DFT results

GaN: GaN with 1 C, 1 Mg and 1 H added, and 1 Ga and 2 N removed, structure 68c861 was studied in our DFT code (PBEsol), where its energy relative to the initial configuration equals -0.95 eV. Within r2SCAN+rVV10, AgScSe2 (0001) (R-3m, no. 166) is found to have an IP of 4.5 eV. GaSb grown at 700 °C (anion share 0.75) with Zn at a doping level of 10^20.62 cm⁻³ was studied in HSE (33% exact exchange) defect energies in mass action, where its base-10 logarithm of the hole concentration per cm³ equals 20.58. AuBiY (331) (F-43m, no. 216) was studied in r2SCAN+rVV10, where its surface energy γ equals 0.7 J m-2. Al5Sn2Zr3 (Cmmm, no. 65) was studied in DFT (r2SCAN), where its ΔHf equals -0.4 eV atom⁻¹. GaSe, doped with 10^17.5 cm⁻³ N, grown at 600 °C with anion share 0 was studied in our DFT code (r2SCAN), where its base-10 logarithm of the hole concentration per cm³ equals 16.23, its acceptor level above the valence band maximum equals 0.236 eV, its log10 of the compensating charge density in e/cm³ equals 15.43 and its μ − μ_sat equals 0.984 eV. AuPt9 (C2/m, no. 12) was studied in r2SCAN+rVV10, where its total magnetic moment per atom equals 0.0 Bohr magnetons per atom. Within our DFT code (r2SCAN), 700 °C-grown WS2 + 20% MoS2 alloy (anion share 1, Nb dopant at 10^16 atoms/cm³) (remark: an upper limit) is found to have a log10 of the compensating charge density in e/cm³ of 12. Within DFT (r2SCAN), N12P6TeZn4 (I-43m, no. 217) is found to have a crystal density of 4.32 g cm⁻³, a decomposition energy ΔEd (compound minus competing phases) of -84 meV/atom and an atomization energy per atom of 4.39 eV atom⁻¹. Experiment gives it a density of 4.32 g/cm³ (cubic, from X-ray cell). ClGeS3 (R32, no. 155) was studied in r2SCAN+D4, where its ΔHf equals -0.4 eV atom⁻¹. SnS, doped with 10^19.8 cm⁻³ Na, grown at 670 °C with anion share 1 was studied in VASP (PBEsol with hybrid band edges), where its base-10 logarithm of the hole concentration per cm³ equals 19.95, its log10 of the compensating charge density in e/cm³ equals 14.95, its log₁₀ solid solubility (cm⁻³) equals 20.51 and its μ − μ_sat equals -0.300 eV. MoC/HfO2 (2.2 nm)/SiO2 (1 nm) with 2 Y in the cap plane and 4 Ti in the contact plane was studied in VASP (PBE), where its transistor threshold voltage VTH equals -0.324 V, its log10 of the gate leakage current density equals -4.39 A/cm² and its effective work function equals 3.90 eV. Hydrogen in an interstitial position (H_i) in CdEr2S4 spinel was studied in the study of a defect (r2SCAN, against HSE06's band edges), where its defect formation energy (DFE) with EF at the center of the band gap, under defect-favoring growth conditions equals 0.96 eV. Within DFT (r2SCAN), CuSc2Se4Tl (R3m, no. 160) is found to have a mean atomic volume of 24 A^3/atom. CuNiSi2Zr (P4/nmm, no. 129) was studied in DFT (r2SCAN), where its total magnetic moment per atom equals 0.0 Bohr magnetons per atom. Within r2SCAN+rVV10, the (331) surface of Hf2ReAu (Fm-3m) is found to have a WF of 4.2 eV. NdMg2Rh (Cmcm) was studied in DFT (r2SCAN), where its crystal density equals 5.50 g cm⁻³, its decomposition energy ΔEd (compound minus competing phases) equals 11 meV/atom and its D(EF) equals 0.60 per eV per atom. Within DFT (r2SCAN), alpha-PbO2-type germanium dioxide is found to have a total magnetic moment per atom of 0.0 Bohr magnetons per atom. YAuSe2 (Pnma) was studied in r2SCAN+rVV10, where its mean atomic volume equals 26 A^3/atom. CuInSe2:Cd (N_Cd = 10^18.5 cm⁻³, T_growth = 500 °C, anion share = 1, Cu share = 1) was studied in VASP (PBEsol), where its base-10 logarithm of the hole concentration per cm³ equals 20.80, its log10 of the compensating charge density in e/cm³ equals 19.13 and its μ − μ_sat equals -0.464 eV. Within DFT (r2SCAN), lithium potassium molybdate (KLiMoO4) (Cc, no. 9) is found to have a ΔHf of -2.3 eV atom⁻¹. Within a fit to the RPA's screening (on r2SCAN's bands), HfN4TiZn2 (Pm, no. 6) is found to have a range-separation parameter μ of 1.47 Å⁻¹. ordered MgTe0.25S0.75 (P-6m2, no. 187) was studied in r2SCAN+rVV10, where its ΔHf equals -1.4 eV atom⁻¹. Within VASP (PBEsol with hybrid band edges), GaAs grown at 900 °C (anion share 0.3) with Cd at a doping level of 10^18.2 cm⁻³ is found to have a base-10 logarithm of the hole concentration per cm³ of 18.09, a log10 of the compensating charge density in e/cm³ of 14.01 and a μ − μ_sat of -0.265 eV. Ca2SiO4 (Fddd) was studied in DFT (r2SCAN), where its calculated E_gap equals 5.0 eV. Within HSE06, with the vacuum from r2SCAN+rVV10, the (100) surface of gamma-CuI (F-43m) is found to have an E_vac − E_VBM (HSE06) of 5.95 eV and an EA (HSE06, most stable surface) of 3.21 eV. When CuI (F-43m) is measured, the ionisation energy is 5.2 eV and the electron affinity is 3 eV. Ga2Ir3K (P6/mmm, no. 191) was studied in DFT (r2SCAN), where its mean atomic volume equals 18 A^3/atom. Within r2SCAN+rVV10, Hg2O4Si (Fddd, no. 70) is found to have a ΔHf of -1.6 eV atom⁻¹. Within DFT (r2SCAN), Ca2PtPb (P4/mmm) is found to have a total magnetic moment per atom of 0.0 Bohr magnetons per atom. GeI2La2 (P-3m1, no. 164) was studied in vdW-DF-cx, where its crystal density equals 5.46 g cm⁻³ and its decomposition energy ΔEd (compound minus competing phases) equals -2 meV/atom. Within r2SCAN+rVV10, a (100) slab of cadmium thiogallate (CdGa2S4) (P-42m, no. 111) is found to have an ionization potential (semilocal DFT) of 7.50 eV and a semilocal EA of 5.16 eV. B4IrOs3 (Pmm2, no. 25) was studied in DFT (r2SCAN), where its crystal density equals 16.10 g cm⁻³, its decomposition energy ΔEd (compound minus competing phases) equals 20 meV/atom, its atomization energy per atom equals 7.28 eV atom⁻¹ and its D(EF) equals 0.22 per eV per atom.